| formula | space group | case | theory | surface energy γ [J/m2] |
|---|---|---|---|---|
| WMo₂ | I4/mmm | (110) facet, 11.1 Å slab | r2SCAN | 3.17 |